| formula | space group | theory | lowest optical phonon at Γ (negative if imaginary) by PBEsol [cm⁻¹] | highest phonon at Γ without the LO shift by PBEsol [cm⁻¹] | lowest phonon among the waves that double the cell (negative if imaginary) by PBEsol [cm⁻¹] | most imaginary phonon (negative, or 0 if there is none) by PBEsol [cm⁻¹] | top of the phonon spectrum by PBEsol [cm⁻¹] | mean phonon frequency by PBEsol [cm⁻¹] |
|---|---|---|---|---|---|---|---|---|
| elpasolite Cs2NaLuCl6 | Fm-3m | PBEsol, harmonic | 13 | 288 | 19 | 0 | 293 | 115 |